DFT results

gallium nitride, Sb_N defect, charge +1, spin 1/2, about C1 symmetry, nucleus: Ga with 4 N at 1.92 to 1.96 Å, 5.01 Å from the atom with the most spin / PBEsol on HSE06 geometries / quadrupole coupling eQVzz/h of ⁶⁹Ga -11.2 MHz / net spin on the atom (in its Voronoi cell) 0.008 electrons
monoclinic gallium oxide, O_i defect, charge +1, spin 1/2, about C1 symmetry, nucleus: Ga with 4 O at 1.79 to 2.05 Å, 2.39 Å from the atom with the most spin / PBEsol on HSE06 geometries / quadrupole coupling eQVzz/h of ⁶⁹Ga 72.7 MHz / net spin on the atom (in its Voronoi cell) -0.001 electrons
IGZO in P2/m, Ir_Ga defect, Ga and Zn ordered in rows, charge +3, spin 1/2, about Cs symmetry, nucleus: Ga with 4 O at 1.85 to 1.94 Å, 3.24 Å from the atom with the most spin / PBEsol on HSE06 geometries / quadrupole coupling eQVzz/h of ⁶⁹Ga 15.9 MHz / net spin on the atom (in its Voronoi cell) 0.000 electrons